compound; case; method; remark; log10 of the net rate per site in s⁻¹ at 150 °C, ignoring competing reactions; log10 of the net rate per site in s⁻¹ at 250 °C, ignoring competing reactions; log10 of the net rate per site in s⁻¹ at 350 °C, ignoring competing reactions
a-SiO2 (4.1 OH/nm²); "reaction O-H* + AlEt3 → O-AlEt2* + C2H6 (AlEt3 = triethylaluminium) at a full inhibitor layer of (dimethylamino)trimethylsilane (bound by SiMe3(NMe2) + H* → SiC3H9* + C2H7N; 2.8 per nm²), 10 Pa gas pressure, 1.45 nm² cell"; transition-state theory on rev-vdW-DF2//r2SCAN+rVV10; "not checked against measurements; one patch of a glass that a learned potential made; the slab has a lower form; with estimated vibrations"; -17.7; -15.0; -13.1